DFT results

1. Cs3La3Si2I4 in Cc, Ca(La) defect (site 1 of 3), 1 out of 6: DFT (PBE) substitution energy E_sub 0.31 eV
2. gamma-HMnO2 in P21/c, F substituting for O (3-fold site), 1 in 16: DFT-LDA (remark: doubtful: it includes the strain energy of another functional's geometry) substitution energy E_sub 0.27 eV
3. GeCSi6 in R3, As(Ge) defect, 1 out of 4: DFT (PBE) substitution energy E_sub 0.42 eV
4. ScS in R-3m, Cl(S) defect, (111)-oriented, in-plane biaxial strain of +3%, 1 of 16 sites doped: PET-MAD-S 1.6 (machine-learned potential) substitution energy E_sub 1.45 eV
5. GaB2N3 in Imm2, O(N) defect (3-fold site), 1 out of 15: DFT-LDA (remark: doubtful: it includes the strain energy of another functional's geometry) substitution energy E_sub 0.29 eV
6. Ti5Ge3 in P63/mcm, Mg(Ti) defect (8-fold site), 1 out of 20: PET-OMat-S (machine-learned potential) substitution energy E_sub 1.62 eV
7. ordered Ge1.5Si1.5N4 in C2, Sb(Ge) defect (site 2 of 2), 1 out of 6: MACE-MPA-0 (machine-learned potential) substitution energy E_sub 2.54 eV
8. ordered Mg0.375Zn0.625O in Pm, Cu(Mg) defect (site 2 of 3), 1 out of 6: PET-OMat-S (machine-learned potential) substitution energy E_sub 4.92 eV
9. ordered Si0.5Ge0.25Sn0.25 in P-4m2, Bi(Sn) defect, (001)-oriented, in-plane biaxial strain of +2%, 1 of 8 sites doped: DFT-LDA (remark: doubtful: it includes the strain energy of another functional's geometry) substitution energy E_sub 0.97 eV
10. thortveitite-type Sc2Si2O7, Al(Si) defect, 1 out of 6: DFT (PBEsol) (remark: doubtful: it includes the strain energy of another functional's geometry) substitution energy E_sub 2.55 eV
11. ordered W0.5Mo0.5Si2 in Imma, Ga(Si) defect (next to 3 Mo, 5 Si and 2 W), 1 out of 24: DFT (PBEsol) substitution energy E_sub 0.63 eV
12. Y3ScCu4 in Im-3m, Ca(Sc) defect, 1 out of 4: DFT (PBE) (remark: doubtful) substitution energy E_sub 0.13 eV
13. BiSbS2I2 in Pmc21, Pb(Bi) defect, 1 out of 4: PET-OMat-S+D3(BJ) (machine-learned potential) substitution energy E_sub 0.02 eV
14. 2H-SiC in P63mc, B(C) defect, (0001)-oriented, in-plane biaxial strain of +1.5%, 1 of 18 sites doped: SevenNet-l3i5 (machine-learned potential) substitution energy E_sub 1.58 eV
15. ordered AlP0.25As0.25Sb0.5 in R3m, Ge(P) defect, 1 out of 4: DFT-LDA substitution energy E_sub 1.49 eV
16. monoclinic HfO2, F(O) defect (4-fold site), 1 out of 16: DFT (r2SCAN) (remark: doubtful) substitution energy E_sub 2.37 eV